{"formula": "YWAs3", "sg": "No. 11", "xc": "HSE", "theoretical bandgap [eV]": 0.15}